Calculated properties

Sc8Fe3RuPd4 [I4/mmm, #139], at 9 GPa; r2SCAN; density of states within about 0.4 eV of the Fermi level 0.290 states/eV per atom
In2CuCrS4 [Amm2, #38]; HSE06; computed band gap 0.00 eV
FePt3Cu2 [P4/mmm, #123]; PBEsol (remark: without LO-TO splitting); top optical phonon 218 cm⁻¹
MgHgGe2P4 [I-4, #82], -2.4% strain applied along the [001] axis; PBEsol; hole mass (harmonic mean over directions) 0.235 m_e; median energy of the optical transitions 3.467 eV; energy relative to the unstrained cell 2.068 meV/atom; uniaxial stress, positive in tension -1.193 GPa